Calculations on the N-Hf pair (N_O–Hf_Y) in cubic yttrium(III) oxide (No. 206) (charge +1, spin 1/2, on the Y site with 6 O at a mean 2.28 Å, about C1 symmetry, nucleus: Y with 5 O at 2.24 to 2.33 Å and 1 N at 2.40 Å, 2.4 Å from the atom with the most spin) with DD-PBE0 on HSE06 geometries (remark: the isotropic part lacks core polarization) yield an isotropic HFCC of ⁸⁹Y of 5.80 MHz and an anisotropic ⁸⁹Y hyperfine parameter b (A∥ = a + 2b) of -0.34 MHz. Calculations on the Li-Y pair (Li_i–Y_Hf) in monoclinic hafnium dioxide (charge +1, spin 1/2, about C1 symmetry, nucleus: Y with 7 O at 2.16 to 2.35 Å, part of the defect, 2.28 Å from the atom with the most spin) with PBEsol on HSE06 geometries (remark: a lower, rearranged state exists; the isotropic part lacks core polarization) yield an isotropic HFCC of ⁸⁹Y of 2.63 MHz and an anisotropic ⁸⁹Y hyperfine parameter b (A∥ = a + 2b) of -0.14 MHz. Calculations on an Y-for-Ge substitution in alpha-quartz germanium oxide (charge +1, spin 1, about C1 symmetry, nucleus: Y with 7 O at 2.01 to 2.87 Å, part of the defect, 3.27 Å from the atom with the most spin) with r2SCAN on HSE06 geometries (remark: a lower, rearranged state exists; the ground state is unsure; the isotropic part lacks core polarization) yield an isotropic HFCC of ⁸⁹Y of 3.12 MHz and an anisotropic ⁸⁹Y hyperfine parameter b (A∥ = a + 2b) of 0.09 MHz. With PBEsol on HSE06 geometries, we obtain for the Y-Y pair (Y_Zr–Y_Zr) in monoclinic zirconium oxide (No. 14) (charge -1, spin 1/2, about C1 symmetry, nucleus: Y with 7 O at 2.18 to 2.34 Å, part of the defect, 2.34 Å from the atom with the most spin) (remark: this charge is never the stable one; the isotropic part lacks core polarization) an isotropic HFCC of ⁸⁹Y of 3.34 MHz and an anisotropic ⁸⁹Y hyperfine parameter b (A∥ = a + 2b) of 0.05 MHz. With r2SCAN on HSE06 geometries, we obtain for Y on Al's site next to interstitial N in wurtzite AlN (P63mc) (charge +2, spin 1/2, about C1 symmetry, nucleus: Y with 6 N at 2.11 to 3.10 Å, part of the defect, 2.35 Å from the atom with the most spin) (remark: the isotropic part lacks core polarization) an isotropic HFCC of ⁸⁹Y of 4.29 MHz and an anisotropic ⁸⁹Y hyperfine parameter b (A∥ = a + 2b) of -0.62 MHz.